First-principles data

(Ca, Ta)-codoped AlN in the rocksalt structure (4.17% and 2.08% of cation sites, respectively), stress-free, one quasi-random Al45Ca2TaN48 cell
functional: HSE06 on r2SCAN+rVV10 geometries
remark: the same calculation in r2SCAN+rVV10 missed its lab check
relative energy (wurtzite phase = 0): 288.8 meV per formula unit

zinc-blende indium phosphide, Sn substituting for In, charge +1, no free-carrier scattering, 1e20 defects/cm³
functional: HSE06 (partly with r2SCAN force constants) + T-matrix and Boltzmann transport
remark: the same calculation in r2SCAN missed its lab check on dopants that give free carriers; the defect's scattering is probably a little low
lattice thermal conductivity κL at 200 K: 95.1 W/(m K)
lattice thermal conductivity κL at 400 K: 41.9 W/(m K)
lattice thermal conductivity κL at 600 K: 25.2 W/(m K)

am-Ga₂O₃, 12 O atoms (those within 4 Å of the defect) at an O vacancy (charge 0; the missing O was bonded to 3 Ga; nearest metals Ga at 1.3 Å, Ga at 1.7 Å, Ga at 3.0 Å, Ga at 3.2 Å and Ga at 3.3 Å)
functional: r2SCAN meta-GGA
remark: not checked against measurements; a learned potential made the glass; includes a lasting rearrangement of the glass
mean O 1s binding energy shift in the initial-state approximation, relative to the same atoms without the defect: 0.14 eV

dissociative ionization of gaseous CHFI₂ into CHFI + I⁺ + 2 e⁻ by electron impact
functional: r2SCAN-D4//ωB97X-D3(BJ)
thermochemical reaction threshold ΔE(0 K): 12.33 eV